Relaxed structures from a DFT study of N on O's site near the interface of Al2O3 on Al0.25Ga0.75N(0001)

They can include metastable forms and reference structures, such as a clean host or a free molecule. Learned potentials proposed many of the starting structures, and made any amorphous part.

A periodic cell (Al71Ga56H4N76O78, charge +1), relaxed in r2SCAN:
285
Lattice="11.4785 0 0 -0.4415 11.47 0 -0.3357 -0.4538 23.5157" pbc="T T T"
N 3.488 0.874 0.009
N 5.575 3.168 0.028
N 2.529 3.998 0.108
N 10.947 4.775 0.137
N 7.829 5.475 0.072
N 0.801 10.074 0.051
N 0.356 1.673 0.194
N 8.724 2.387 0.154
N 4.705 6.283 0.209
N 6.912 8.586 0.188
N 6.533 0.154 0.313
N 1.733 7.072 0.288
N 10.026 7.84 0.303
N 3.946 9.317 0.264
N 9.115 10.916 0.318
Al 5.17 1.445 0.727
Ga 2.18 2.175 0.717
Ga 7.346 3.701 0.703
Ga 10.476 2.989 0.767
Ga 4.316 4.455 0.771
Ga 1.222 5.247 0.816
Ga 9.567 5.998 0.811
Ga 6.532 6.758 0.791
Ga 0.341 8.336 0.846
Ga 2.561 10.613 0.764
Ga 10.958 11.329 0.802
Al 8.282 0.707 0.881
Al 3.479 7.566 0.861
Ga 8.664 9.085 0.895
Al 5.662 9.829 0.869
N 5.167 1.388 2.666
N 2.151 2.165 2.691
N 10.513 2.961 2.712
N 7.392 3.718 2.689
N 4.311 4.484 2.723
N 6.517 6.792 2.739
N 3.394 7.552 2.742
N 2.548 10.661 2.72
N 10.948 11.363 2.743
N 8.237 0.675 2.756
N 1.237 5.297 2.762
N 9.606 6.009 2.76
N 0.387 8.297 2.787
N 8.722 9.084 2.811
N 5.656 9.886 2.75
Al 6.499 0.178 3.338
Al 3.438 0.926 3.332
Ga 5.63 3.187 3.322
Ga 2.544 3.969 3.345
Ga 0.367 1.69 3.353
Ga 8.732 2.466 3.354
Ga 10.947 4.742 3.38
Ga 7.829 5.497 3.359
Ga 4.746 6.277 3.361
Al 1.677 7.039 3.379
Ga 10.065 7.801 3.385
Ga 6.95 8.575 3.407
Ga 3.865 9.357 3.354
Ga 0.804 10.104 3.393
Ga 9.162 10.884 3.387
N 6.52 0.177 5.234
N 3.403 0.892 5.247
N 0.318 1.717 5.31
N 8.783 2.474 5.309
N 5.637 3.213 5.276
N 2.543 3.976 5.294
N 10.929 4.705 5.339
N 7.811 5.544 5.311
N 4.792 6.311 5.318
N 1.666 7.032 5.277
N 10.037 7.834 5.338
N 3.839 9.382 5.304
N 0.827 10.116 5.339
N 9.173 10.835 5.338
N 6.991 8.561 5.356
Ga -0.086 -0.09 5.948
Ga 8.284 0.676 5.913
Ga 5.174 1.425 5.893
Ga 2.105 2.193 5.944
Al 10.508 2.956 5.936
Ga 7.409 3.731 5.903
Ga 4.313 4.503 5.898
Ga 9.608 6.021 5.922
Al 6.529 6.806 5.907
Ga 3.425 7.577 5.926
Ga 0.352 8.319 5.942
Al 8.737 9.084 5.927
Ga 5.633 9.868 5.91
Al 2.55 10.629 5.921
Ga 1.225 5.253 5.953
N 5.163 1.442 7.838
N 10.507 2.907 7.845
N 4.262 4.497 7.844
N 6.535 6.816 7.794
N 8.763 9.102 7.827
N 2.569 10.607 7.82
N -0.048 -0.059 7.904
N 8.29 0.708 7.872
N 2.074 2.24 7.922
N 7.431 3.702 7.851
N 1.256 5.228 7.93
N 9.624 6.008 7.872
N 3.43 7.622 7.887
N 0.362 8.306 7.898
N 5.589 9.882 7.859
Al 8.749 2.46 8.425
Ga 5.623 3.227 8.427
Ga 7.834 5.52 8.446
Ga 4.764 6.298 8.413
Ga 6.967 8.628 8.429
Ga 6.504 0.202 8.493
Ga 3.404 0.922 8.505
Al 0.347 1.685 8.507
Al 2.565 3.983 8.51
Ga 10.927 4.715 8.502
Ga 1.682 7.037 8.539
Ga 10.068 7.795 8.495
Al 3.861 9.386 8.467
Ga 0.817 10.091 8.532
Ga 9.203 10.896 8.481
N 8.773 2.491 10.301
N 4.783 6.281 10.336
N 0.326 1.672 10.43
N 5.594 3.26 10.356
N 2.634 4.013 10.447
N 7.8 5.535 10.397
N 6.954 8.725 10.368
N 3.871 9.434 10.365
N 9.224 10.912 10.443
N 6.476 0.232 10.458
N 3.377 0.884 10.465
N 10.892 4.683 10.486
N 1.704 7.01 10.545
N 10.076 7.765 10.454
N 0.856 10.039 10.506
Ga 7.384 3.712 10.897
Ga 6.517 6.888 10.941
Ga 8.285 0.721 10.998
Al 10.474 2.893 10.977
Al 4.4 4.554 10.974
Ga 1.21 5.196 11.039
Ga 3.521 7.619 10.953
Ga 8.772 9.132 10.965
Al 5.608 9.944 10.986
Ga 5.111 1.521 11.079
Ga 2.101 2.216 11.051
Ga 9.546 5.995 11.084
Al 2.561 10.607 11.113
Ga -0.035 -0.153 11.15
Ga 0.355 8.255 11.159
H 8.372 0.872 12.549
O 7.309 3.291 12.73
O 4.84 4.732 12.725
O 6.654 7.437 12.701
O 4.027 7.559 12.727
O 5.375 10.029 12.736
O 10.394 2.746 12.773
O 9.159 9.044 12.813
O 4.706 1.949 12.881
O 1.805 2.418 12.9
O 0.863 5.041 12.919
O 8.961 6.145 12.902
O 2.588 10.773 12.911
O -0.206 10.796 12.981
O 0.28 7.908 13.111
Al 8.745 2.578 13.54
Al 8.211 7.752 13.483
Al 5.654 3.274 13.637
Al 0.413 3.432 13.718
Al 4.239 6.091 13.685
Al 5.381 8.424 13.676
Al 4.167 10.877 13.827
Al 0.987 6.48 13.933
Al 10.675 9.303 13.89
Al 1.198 11.187 14.172
Al 2.951 2.38 14.289
O 2.68 6.179 14.469
Al 9.17 5.654 14.574
O 8.694 1.179 14.658
O 7.041 8.622 14.738
O 9.122 3.827 14.826
N 10.546 4.396 14.815
O 5.584 0.438 14.886
O 4.228 3.546 14.884
O 5.254 6.82 14.879
O 9.587 7.442 14.913
O 4.272 9.377 14.852
O 3.111 0.692 15.013
O 0.463 0.785 15.09
O 6.794 2.939 15.117
O 0.748 9.68 15.122
O 1.482 3.097 15.237
O 9.533 10.166 15.196
Al 10.212 0.453 15.317
Al 7.069 1.108 15.504
O 7.613 5.776 15.619
O 0.675 6.232 15.782
Al 7.99 9.623 15.863
Al 6.579 7.265 15.992
Al 2.416 6.371 16.195
Al 7.351 4.129 16.332
Al 4.517 0.782 16.371
Al 0.704 1.99 16.54
Al -0.3 4.896 16.46
Al 4.037 9.051 16.534
O 7.269 11.047 16.487
Al 4.272 3.893 16.618
O 10.366 1.489 16.724
Al 9.645 7.551 16.707
O 2.496 8.079 16.674
Al 0.988 9.141 16.769
O 8.021 8.194 16.949
O 6.155 1.399 17.096
O 9.891 5.884 17.149
O 3.792 2.285 17.163
O 3.121 5.152 17.235
O 5.335 7.957 17.189
O 5.851 4.435 17.307
O 3.968 10.673 17.304
O 10.851 8.651 17.359
O 0.116 3.564 17.484
O 8.576 3.806 17.609
Al 7.126 0.317 17.998
O 1.518 1.324 18.032
Al 9.549 2.399 17.958
O 1.581 9.809 18.338
O 8.487 1.135 18.649
Al 9.074 5.393 18.727
Al 3.293 2.224 18.87
Al 5.065 7.579 18.912
Al 1.505 -0.101 19.105
Al 10.21 9.115 19.064
O 5.884 10.715 19.13
O -0.65 10.882 19.149
Al 5.84 4.55 19.165
Al 2.872 5.259 19.232
O 1.586 6.565 19.193
O 3.732 8.715 19.212
O 8.645 10.044 19.174
Al 4.073 10.558 19.225
Al 0.318 3.389 19.324
O 2.15 3.6 19.259
O 4.591 5.922 19.258
O 9.645 7.217 19.255
O 10.576 2.102 19.392
Al 9.86 0.389 19.542
O 3.404 0.51 19.488
O 10.667 4.869 19.517
Al 1.945 8.374 19.506
O 4.801 3.148 19.563
O 7.506 5.109 19.601
Al 7.094 9.595 19.732
Al -0.2 6.609 19.824
O 6.489 7.997 19.783
O 0.167 8.456 19.994
O 1.579 -0.371 21.008
O 6.725 1.997 21.217
O 0.537 3.499 21.212
O 2.986 5.1 21.164
O 3.973 10.502 21.191
O 9.311 0.533 21.267
O 2.076 8.535 21.334
O 3.389 2.197 21.426
O 5.754 4.68 21.383
Al 5.22 2.818 21.455
O 8.937 3.763 21.474
O 7.233 9.66 21.495
Al 3.174 0.36 21.553
Al 7.567 5.025 21.571
O 10.861 6.262 21.551
O 7.984 6.812 21.625
O 4.821 7.547 21.585
O 10.002 9.191 21.581
Al 0.488 9.491 21.63
Al 2.232 3.564 21.74
Al 8.339 2.031 21.783
Al 10.601 4.438 21.758
Al 6.614 7.979 21.768
Al 4.433 5.817 21.87
Al 3.674 8.904 21.926
Al 9.604 7.444 21.979
Al 8.746 10.395 22.019
H 0.01 1.202 22.689
H 6.227 -0.324 22.804
H 1.366 6.634 22.784

A periodic cell (Al71Ga56H4N76O78, charge +2, net moment 1 μB), relaxed in r2SCAN:
285
Lattice="11.4785 0 0 -0.4415 11.47 0 -0.3357 -0.4538 23.5157" pbc="T T T"
N 3.49 0.875 0.024
N 5.568 3.172 0.035
N 2.52 3.994 0.131
N 10.941 4.784 0.146
N 7.829 5.484 0.07
N 0.798 10.076 0.064
N 0.351 1.673 0.202
N 8.715 2.391 0.161
N 4.702 6.283 0.205
N 6.915 8.583 0.19
N 6.532 0.157 0.32
N 1.729 7.072 0.287
N 10.032 7.834 0.336
N 3.947 9.32 0.265
N 9.11 10.909 0.343
Al 5.171 1.449 0.735
Ga 2.176 2.17 0.731
Ga 7.341 3.709 0.701
Ga 10.469 2.99 0.767
Ga 4.312 4.458 0.776
Ga 1.216 5.248 0.824
Ga 9.559 5.993 0.826
Ga 6.528 6.758 0.79
Ga 2.562 10.614 0.77
Ga 10.955 11.33 0.812
Al 8.278 0.711 0.89
Al 3.479 7.566 0.855
Ga 0.349 8.342 0.861
Ga 8.659 9.081 0.913
Al 5.664 9.83 0.87
N 5.167 1.39 2.676
N 2.148 2.164 2.704
N 10.509 2.962 2.715
N 7.39 3.722 2.693
N 4.31 4.486 2.732
N 6.514 6.793 2.743
N 3.392 7.553 2.741
N 2.547 10.663 2.727
N 8.234 0.679 2.766
N 1.233 5.299 2.77
N 9.602 6.008 2.775
N 0.388 8.301 2.799
N 8.718 9.084 2.826
N 5.657 9.888 2.754
N 10.946 11.366 2.754
Al 6.497 0.18 3.342
Al 3.439 0.928 3.337
Ga 5.631 3.189 3.324
Ga 2.542 3.97 3.345
Ga 3.865 9.359 3.348
Ga 0.362 1.693 3.356
Ga 8.728 2.47 3.357
Ga 10.943 4.74 3.382
Ga 7.822 5.498 3.363
Ga 4.745 6.278 3.359
Al 1.676 7.04 3.38
Ga 10.064 7.802 3.386
Ga 6.945 8.574 3.41
Ga 0.804 10.11 3.397
Ga 9.159 10.888 3.39
N 6.518 0.177 5.244
N 3.405 0.898 5.257
N 0.314 1.723 5.318
N 8.78 2.475 5.318
N 5.642 3.214 5.284
N 2.541 3.975 5.3
N 10.924 4.704 5.345
N 7.807 5.544 5.319
N 4.792 6.311 5.321
N 1.661 7.033 5.279
N 10.035 7.837 5.34
N 3.838 9.384 5.301
N 0.826 10.125 5.346
N 9.171 10.839 5.345
N 6.987 8.56 5.365
Ga 11.389 -0.081 5.947
Ga 8.283 0.678 5.914
Ga 5.176 1.429 5.896
Ga 2.101 2.193 5.941
Al 10.502 2.956 5.941
Ga 7.412 3.732 5.91
Ga 4.315 4.502 5.888
Ga 1.22 5.251 5.942
Ga 9.604 6.024 5.91
Al 6.527 6.805 5.909
Ga 3.424 7.581 5.908
Ga 0.348 8.327 5.931
Al 8.735 9.088 5.92
Ga 5.629 9.867 5.907
Al 2.553 10.633 5.916
N 4.266 4.492 7.839
N 6.534 6.811 7.808
N 8.762 9.108 7.824
N 2.578 10.613 7.821
N -0.053 -0.042 7.911
N 8.287 0.706 7.879
N 5.171 1.45 7.853
N 2.069 2.236 7.933
N 10.498 2.907 7.86
N 7.441 3.705 7.871
N 1.248 5.223 7.928
N 9.62 6.016 7.862
N 3.425 7.625 7.868
N 0.355 8.321 7.892
N 5.585 9.875 7.863
Al 8.745 2.448 8.446
Ga 5.634 3.24 8.431
Ga 7.846 5.523 8.447
Ga 4.745 6.298 8.387
Ga 6.971 8.631 8.415
Ga 6.507 0.191 8.487
Ga 3.411 0.925 8.492
Al 0.34 1.697 8.517
Al 2.569 3.981 8.484
Ga 10.907 4.721 8.484
Ga 1.677 7.043 8.493
Ga 10.062 7.798 8.475
Al 3.857 9.377 8.462
Ga 0.818 10.112 8.507
Ga 9.202 10.899 8.479
N 8.767 2.462 10.334
N 4.745 6.277 10.313
N 5.619 3.283 10.38
N 2.637 4.008 10.428
N 7.818 5.55 10.422
N 10.074 7.771 10.443
N 6.966 8.713 10.365
N 3.858 9.406 10.37
N 9.233 10.911 10.442
N 6.469 0.197 10.456
N 3.398 0.899 10.476
N 0.324 1.704 10.478
N 10.854 4.699 10.476
N 1.681 7.012 10.486
N 0.867 10.083 10.479
Ga 7.421 3.721 10.913
Ga 1.193 5.2 10.93
Ga 6.476 6.874 10.852
Ga 5.157 1.518 11.01
Ga 2.114 2.227 11.012
Al 10.446 2.92 11.004
Al 4.392 4.566 10.981
Ga 3.48 7.591 10.956
Ga 8.787 9.138 10.953
Al 5.6 9.905 10.977
Ga -0.037 -0.143 11.15
Ga 8.277 0.688 11.057
Ga 9.544 6.028 11.123
Ga 0.365 8.301 11.063
Al 2.572 10.613 11.103
H 8.269 0.699 12.594
O 6.448 7.347 12.63
O 4.764 4.752 12.748
O 5.327 9.882 12.726
O 4.84 2.035 12.85
O 10.425 2.897 12.828
O 7.427 3.443 12.776
O 0.9 5.016 12.815
O 3.767 7.437 12.788
O 9.124 8.954 12.826
O 2.619 10.824 12.906
O 1.968 2.428 12.979
O 0.361 8.05 12.963
O -0.215 10.836 12.986
O 8.914 6.21 13.101
Al 7.987 7.731 13.317
Al 0.55 3.386 13.567
Al 5.779 3.413 13.623
Al 0.96 6.552 13.701
Al 5.214 8.272 13.661
Al 8.816 2.832 13.783
Al 4.005 5.99 13.809
Al 4.189 10.736 13.833
Al 10.709 9.297 13.875
Al 3.437 2.17 13.961
Al 1.642 -0.223 14.181
O 8.737 1.246 14.623
O 2.418 6.128 14.653
O 7.053 8.506 14.692
O 5.569 0.4 14.812
Al 9.099 5.651 14.814
N 10.923 6.319 14.782
O 4.231 3.539 14.863
O 5.124 6.785 14.878
O 4.238 9.296 14.87
O 3.131 0.733 14.991
O 0.468 0.916 15.02
O 6.83 2.91 15.076
O 9.312 3.944 15.058
O 10.2 7.496 15.119
O 0.787 9.756 15.132
O 9.54 10.142 15.099
Al 10.218 0.42 15.24
O 0.619 3.522 15.305
Al 7.086 1.048 15.428
O 7.446 5.723 15.542
Al 8.047 9.531 15.817
Al 6.525 7.213 15.971
Al 7.387 4.065 16.337
Al -0.377 4.678 16.337
Al 4.529 0.755 16.365
Al 2.251 6.31 16.424
O 7.276 10.967 16.395
Al 0.519 1.955 16.567
Al 4.304 3.863 16.623
Al 4.009 8.999 16.568
O 2.457 8.071 16.707
O 10.317 1.221 16.784
O 0.604 6.053 16.817
O 8.111 8.081 16.833
Al 0.997 9.191 16.788
O 9.602 5.675 16.898
O 6.184 1.337 17.018
O 3.81 2.256 17.147
Al 9.763 7.434 17.09
O 5.349 7.935 17.191
O 5.878 4.386 17.3
O 3.203 5.107 17.28
O 3.951 10.651 17.277
O 10.843 8.811 17.37
O -0.246 3.37 17.554
O 8.476 3.633 17.688
Al 7.159 0.255 17.928
O 1.486 1.316 17.974
Al 9.602 2.314 17.967
O 1.588 9.827 18.38
Al 9.039 5.191 18.628
O 8.482 1.061 18.654
Al 3.265 2.233 18.84
O 9.742 7.138 18.924
Al 5.077 7.569 18.928
Al 1.52 -0.071 19.121
Al 10.286 9.224 19.059
O 5.885 10.69 19.081
O 2.077 3.582 19.203
Al 5.843 4.537 19.155
O 3.742 8.713 19.199
O 8.665 9.999 19.195
Al 4.065 10.56 19.214
O -0.634 10.927 19.233
Al 2.894 5.213 19.258
O 4.613 5.917 19.287
O 1.656 6.556 19.302
Al 0.254 3.353 19.359
O 3.385 0.523 19.462
O 10.537 2.045 19.5
O 10.637 4.843 19.474
Al 1.951 8.363 19.526
Al 9.831 0.371 19.6
O 4.751 3.171 19.554
O 7.507 5.104 19.589
Al -0.179 6.563 19.744
Al 7.093 9.603 19.744
O 6.506 7.997 19.785
O 0.142 8.425 19.989
O 1.588 -0.359 21.034
O 6.704 2.001 21.215
O 0.526 3.524 21.227
O 3.013 5.04 21.171
O 3.974 10.513 21.176
O 9.264 0.508 21.307
O 2.071 8.562 21.343
O 3.376 2.191 21.436
O 5.767 4.675 21.386
Al 5.204 2.826 21.459
O 8.927 3.759 21.478
O 10.806 6.263 21.48
O 7.215 9.663 21.506
Al 3.174 0.362 21.572
Al 7.575 5.031 21.555
O 8.008 6.825 21.605
O 4.82 7.55 21.583
O 9.998 9.181 21.6
Al 0.488 9.501 21.642
Al 8.317 2.027 21.786
Al 2.219 3.548 21.773
Al 10.579 4.445 21.771
Al 6.617 7.975 21.766
Al 4.441 5.81 21.86
Al 3.677 8.914 21.924
Al 9.614 7.446 22.029
Al 8.73 10.376 22.048
H 0.008 1.198 22.696
H 6.228 -0.316 22.81
H 1.361 6.636 22.782

A periodic cell (Al71Ga56H4N76O78, charge +1, net moment 2 μB), relaxed in r2SCAN:
285
Lattice="11.4785 0 0 -0.4415 11.47 0 -0.3357 -0.4538 23.5157" pbc="T T T"
N 3.482 0.877 0.016
N 5.564 3.17 0.036
N 2.518 3.994 0.127
N 10.938 4.788 0.134
N 7.827 5.485 0.072
N 0.792 10.08 0.061
N 0.346 1.675 0.199
N 8.713 2.392 0.156
N 4.697 6.283 0.205
N 6.908 8.585 0.186
N 6.527 0.157 0.316
N 1.724 7.074 0.283
N 10.026 7.836 0.335
N 3.938 9.322 0.258
N 9.102 10.911 0.334
Al 5.164 1.449 0.729
Ga 2.172 2.171 0.726
Ga 7.337 3.709 0.695
Ga 10.465 2.995 0.759
Ga 4.311 4.457 0.773
Ga 1.212 5.249 0.817
Ga 9.556 5.994 0.821
Ga 6.524 6.758 0.785
Ga 2.555 10.616 0.764
Ga 10.947 11.331 0.806
Al 8.274 0.712 0.884
Al 3.474 7.568 0.852
Ga 0.343 8.344 0.856
Ga 8.653 9.084 0.907
Al 5.656 9.83 0.863
N 5.164 1.389 2.672
N 2.147 2.164 2.701
N 10.508 2.963 2.709
N 7.389 3.721 2.689
N 4.309 4.485 2.73
N 6.513 6.793 2.739
N 3.39 7.554 2.738
N 5.653 9.887 2.749
N 2.545 10.664 2.724
N 10.943 11.366 2.749
N 8.233 0.678 2.761
N 1.233 5.299 2.766
N 9.603 6.008 2.771
N 0.386 8.301 2.796
N 8.716 9.085 2.821
Al 6.496 0.179 3.339
Al 3.437 0.928 3.335
Ga 5.631 3.188 3.321
Ga 2.542 3.97 3.345
Ga 3.863 9.359 3.347
Ga 0.36 1.693 3.353
Ga 8.728 2.47 3.353
Ga 10.943 4.741 3.381
Ga 7.822 5.497 3.359
Ga 4.744 6.279 3.356
Al 1.676 7.041 3.379
Ga 10.063 7.802 3.384
Ga 6.944 8.574 3.407
Ga 0.802 10.11 3.396
Ga 9.157 10.887 3.389
N 6.52 0.175 5.239
N 3.406 0.895 5.254
N 0.315 1.721 5.314
N 8.784 2.474 5.313
N 5.645 3.213 5.281
N 2.545 3.975 5.3
N 10.928 4.703 5.343
N 7.81 5.542 5.313
N 4.795 6.312 5.315
N 1.665 7.032 5.279
N 10.037 7.836 5.336
N 3.84 9.382 5.3
N 0.827 10.123 5.344
N 9.174 10.837 5.343
N 6.99 8.559 5.358
Ga 8.286 0.678 5.916
Ga 5.179 1.428 5.896
Ga 2.102 2.191 5.941
Al 10.505 2.955 5.942
Ga 7.417 3.732 5.912
Ga 4.32 4.504 5.891
Ga 1.223 5.252 5.947
Ga 9.606 6.023 5.914
Al 6.532 6.804 5.908
Ga 3.429 7.578 5.916
Ga 0.35 8.324 5.936
Al 8.737 9.085 5.924
Ga 5.634 9.864 5.908
Al 2.554 10.63 5.917
Ga 11.391 -0.083 5.951
N 5.174 1.448 7.849
N 4.278 4.496 7.838
N 6.544 6.808 7.798
N 8.764 9.1 7.823
N 2.58 10.608 7.819
N -0.048 -0.046 7.913
N 8.294 0.705 7.876
N 2.072 2.233 7.929
N 10.504 2.905 7.857
N 7.449 3.702 7.869
N 1.258 5.224 7.931
N 9.626 6.013 7.859
N 3.439 7.621 7.875
N 0.36 8.315 7.892
N 5.593 9.873 7.859
Ga 5.642 3.238 8.431
Ga 4.77 6.3 8.408
Ga 6.974 8.62 8.429
Ga 6.514 0.189 8.486
Ga 3.414 0.921 8.493
Al 0.342 1.694 8.525
Al 8.754 2.446 8.452
Al 2.581 3.976 8.481
Ga 10.912 4.72 8.493
Ga 7.851 5.524 8.461
Ga 1.688 7.046 8.506
Ga 10.065 7.793 8.493
Al 3.866 9.378 8.464
Ga 0.821 10.104 8.517
Ga 9.204 10.889 8.486
N 8.78 2.46 10.34
N 4.788 6.282 10.332
N 6.478 0.2 10.449
N 5.627 3.276 10.374
N 2.661 3.996 10.413
N 7.831 5.541 10.418
N 10.076 7.761 10.447
N 6.96 8.703 10.369
N 3.87 9.416 10.366
N 9.234 10.895 10.438
N 3.4 0.892 10.47
N 0.325 1.7 10.484
N 10.875 4.695 10.471
N 1.704 7.017 10.501
N 0.871 10.069 10.486
Ga 7.428 3.72 10.913
Ga 1.219 5.19 10.907
Ga 6.525 6.873 10.944
Ga 5.16 1.513 11.007
Ga 2.119 2.222 11.017
Al 10.455 2.928 11.019
Al 4.41 4.566 10.98
Ga 3.514 7.599 10.959
Ga 8.771 9.119 10.977
Al 5.614 9.908 10.977
Ga 8.289 0.68 11.062
Ga 0.357 8.286 11.094
Al 2.575 10.607 11.106
Ga -0.04 -0.158 11.153
Ga 9.555 6.013 11.166
H 8.29 0.673 12.596
O 4.782 4.758 12.746
O 6.639 7.353 12.714
O 5.371 9.902 12.724
O 4.822 2.027 12.836
O 7.401 3.421 12.765
O 1.012 4.973 12.773
O 3.902 7.48 12.765
O 9.132 8.989 12.811
O 10.421 2.942 12.852
O 2.627 10.812 12.907
O 1.956 2.39 12.978
O 9.036 6.122 13.032
O 0.313 7.996 12.999
O -0.21 10.82 12.979
Al 8.191 7.698 13.531
Al 0.568 3.394 13.576
Al 5.758 3.402 13.623
Al 0.971 6.501 13.693
Al 5.356 8.296 13.688
Al 8.796 2.881 13.788
Al 4.062 6.037 13.782
Al 4.205 10.719 13.823
Al 10.645 9.304 13.888
Al 3.425 2.14 13.962
Al 1.624 -0.247 14.186
O 8.717 1.293 14.617
O 2.477 6.154 14.608
O 6.992 8.572 14.746
O 5.552 0.409 14.811
O 4.213 3.51 14.849
Al 9.21 5.745 14.839
N -0.34 5.886 14.804
O 5.15 6.786 14.896
O 4.256 9.295 14.861
O 3.106 0.715 15.003
O 0.453 0.88 15.038
O 9.508 7.596 15.048
O 6.784 2.922 15.08
O 9.171 3.982 15.103
O 0.748 9.717 15.117
O 9.507 10.204 15.101
Al 10.184 0.461 15.246
O 0.634 3.451 15.326
Al 7.068 1.075 15.432
O 7.486 5.804 15.566
Al 8.032 9.549 15.838
Al 6.512 7.249 16.018
Al 7.478 4.114 16.262
Al 4.513 0.75 16.363
Al -0.326 4.682 16.361
Al 2.331 6.313 16.376
O 7.286 11.017 16.398
Al 3.995 9.008 16.549
Al 0.519 1.947 16.567
Al 4.346 3.85 16.601
O 2.457 8.072 16.686
O 10.3 1.261 16.788
O 0.695 6.036 16.825
Al 0.967 9.145 16.765
O 9.66 5.703 16.936
O 6.156 1.338 17.028
Al 9.597 7.481 16.989
O 7.948 8.188 17.003
O 3.804 2.26 17.141
O 5.279 7.925 17.211
O 5.917 4.39 17.267
O 3.242 5.102 17.266
O 10.799 8.761 17.309
O 3.936 10.649 17.282
O -0.227 3.382 17.575
O 8.484 3.665 17.702
Al 7.154 0.275 17.931
O 1.49 1.314 17.975
Al 9.594 2.34 17.985
O 1.559 9.804 18.35
Al 9.037 5.222 18.628
O 8.474 1.079 18.669
Al 3.258 2.23 18.827
O 9.703 7.17 18.927
Al 5.048 7.569 18.939
Al 10.261 9.189 19.01
Al 1.507 -0.088 19.097
Al 5.855 4.533 19.1
O 5.883 10.688 19.075
O 2.079 3.584 19.204
Al 2.893 5.214 19.243
O 3.72 8.718 19.233
O 8.664 10.011 19.212
Al 4.065 10.559 19.211
O -0.645 10.907 19.186
O 4.612 5.908 19.294
O 1.643 6.554 19.298
Al 0.254 3.357 19.365
O 3.379 0.517 19.461
O 10.545 2.041 19.506
O 4.76 3.173 19.543
O 10.626 4.85 19.497
Al 1.931 8.362 19.52
Al 9.831 0.362 19.587
O 7.498 5.112 19.597
Al -0.207 6.58 19.73
Al 7.089 9.587 19.721
O 6.479 7.992 19.796
O 0.124 8.43 19.971
O 1.572 -0.36 21.017
O 6.7 1.994 21.217
O 0.524 3.527 21.229
O 3.005 5.044 21.169
O 3.966 10.516 21.181
O 9.271 0.51 21.304
O 2.047 8.562 21.343
O 3.375 2.194 21.429
Al 5.204 2.833 21.441
O 5.76 4.669 21.411
O 8.919 3.761 21.477
Al 7.564 5.032 21.546
O 10.803 6.278 21.479
O 7.209 9.661 21.492
Al 3.164 0.364 21.556
O 7.998 6.828 21.61
O 4.804 7.547 21.589
O 9.998 9.182 21.614
Al 0.467 9.502 21.633
Al 8.317 2.026 21.777
Al 2.218 3.551 21.766
Al 10.573 4.457 21.75
Al 6.604 7.978 21.758
Al 4.436 5.806 21.857
Al 3.659 8.913 21.913
Al 9.604 7.45 22.026
Al 8.722 10.376 22.035
H 0.003 1.199 22.692
H 6.221 -0.316 22.806
H 1.355 6.641 22.778
